Calculated properties

When the band of the bend of OH bonded to two Zr (the 3rd highest in wavenumber of 4 such; one mode per cell) at the reacting site after the step O-H* + MoO2Cl2 → O-MoO2Cl* + HCl on hydroxylated monoclinic ZrO2(-111), with 4.5 bridging OH per nm² (1.3 nm² cell) is calculated with PBEsol (remark: such values missed their lab check in r2SCAN+rVV10; the product may have lower forms), the harmonic frequency is 678 1/cm.